| Crystal | Symmetry | Functional | Result | measured |
|---|---|---|---|---|
| Pd15Mn8Ge8H | F-43m | r2SCAN | density 9.28 g/cc; energy relative to the most stable decomposition products 71 meV per atom; cohesive energy of the solid 4.16 eV/atom; density of states at the Fermi level 0.41 per eV per atom | - |
| AlTiRh2 | I4/mmm | r2SCAN | density 8.31 g/cc; energy relative to the most stable decomposition products -62 meV per atom; cohesive energy of the solid 5.87 eV/atom; density of states at the Fermi level 0.31 per eV per atom | - |
| zinc-blende BP | F-43m | r²SCAN+rVV10 | density 2.98 g/cc; energy relative to the most stable decomposition products -305 meV per atom; cohesive energy of the solid 5.42 eV/atom | density = 2.97 g/cm³ (cubic), cohesive energy = 5.04 eV per atom (heats of formation) |
| LuZn8Co15S32 | R3m | r2SCAN | density 4.81 g/cc; energy relative to the most stable decomposition products 69 meV per atom; cohesive energy of the solid 3.90 eV/atom | - |
| W3ZnBi4O16 | Ccc2 | r2SCAN | density 8.48 g/cc; energy relative to the most stable decomposition products 19 meV per atom; cohesive energy of the solid 5.23 eV/atom | - |
| Sc5KAs4Te2 | P-3m1 | r2SCAN | density 4.74 g/cc; energy relative to the most stable decomposition products 40 meV per atom; cohesive energy of the solid 4.60 eV/atom; density of states at the Fermi level 0.13 per eV per atom | - |
| SnBe2SiAs4 | I-4 | r2SCAN | density 4.69 g/cc; energy relative to the most stable decomposition products 14 meV per atom; cohesive energy of the solid 3.64 eV/atom | - |
| Sc10Cu4Tl5S20 | Cmcm | r²SCAN+rVV10 | density 4.93 g/cc; energy relative to the most stable decomposition products 29 meV per atom; cohesive energy of the solid 4.94 eV/atom; density of states at the Fermi level 0.14 per eV per atom | - |